Simulation summary

monoclinic hafnium dioxide, La_Hf-Nb_Hf complex, charge -1, spin 1/2, about C1 symmetry, nucleus: La with 7 O at 2.25 to 2.44 Å, part of the defect, 3.34 Å from the atom with the most spin / PBEsol on HSE06 geometries (remark: hardly checked against measurements for such a metal; the isotropic part lacks core polarization) / ¹³⁹La isotropic hyperfine coupling constant 0.99 MHz / ¹³⁹La dipolar hyperfine term A_dip (A∥ = A_iso + 2A_dip) 0.54 MHz
hexagonal La2O3 [P-3m1], vacancy of O next to interstitial H, charge -3, spin 1, on the O site with 4 La at a mean 2.39 Å, about C3v symmetry, nucleus: La with 6 O at 2.41 to 2.87 Å, 3.71 Å from the atom with the most spin / HSE06 hybrid DFT (remark: hardly checked against measurements for such a metal; not fully relaxed; the orbital term is left out, and may be large; the isotropic part lacks core polarization) / ¹³⁹La isotropic hyperfine coupling constant -88.2 MHz / ¹³⁹La dipolar hyperfine term A_dip (A∥ = A_iso + 2A_dip) 1.88 MHz
zircon (ZrSiO4), La_Zr-Va_O complex, charge +2, spin 1/2, about C1 symmetry, nucleus: La with 7 O at 2.28 to 2.44 Å, part of the defect, 4.85 Å from the atom with the most spin / DD-PBE0 on HSE06 geometries (remark: the defect's images may have set the spin's place; the isotropic part lacks core polarization) / ¹³⁹La isotropic hyperfine coupling constant 13.0 MHz / ¹³⁹La dipolar hyperfine term A_dip (A∥ = A_iso + 2A_dip) 7.53 MHz